Calculated properties

According to r²SCAN+rVV10, RbTlPaBr6 in P-31c has a volume per atom of 39.9 Å³ per atom.
According to r²SCAN+rVV10, C12H9BrN2O2S in P-1 has a volume per atom of 10.7 Å³ per atom.